Calculated properties

LaIr₂Ge₂ (P4/nmm) by DFT-r2SCAN -> E_form of the lowest-energy stoichiometric antisite pair 1.75 eV
ThTaN₃ (Pnma) by DFT-HSE06 -> E_form of the lowest-energy stoichiometric antisite pair 0.15 eV
LaIn₃ (Pm3̄m) by DFT-r2SCAN -> E_form of the lowest-energy stoichiometric antisite pair 2.69 eV
Hf₅Sn₃ (P6₃/mcm) by DFT-r2SCAN -> E_form of the lowest-energy stoichiometric antisite pair 3.06 eV
Hf₂NbMn₈Al (P3m1) by DFT-r2SCAN -> E_form of the lowest-energy stoichiometric antisite pair -0.08 eV
Rh7Sn (Fm-3m) by DFT-r2SCAN -> E_form of the lowest-energy stoichiometric antisite pair 0.39 eV
rock salt tin telluride (Fm3̄m) by DFT-r2SCAN -> E_form of the lowest-energy stoichiometric antisite pair 1.56 eV
CdAs (Pbca) by DFT-r2SCAN -> E_form of the lowest-energy stoichiometric antisite pair 2.25 eV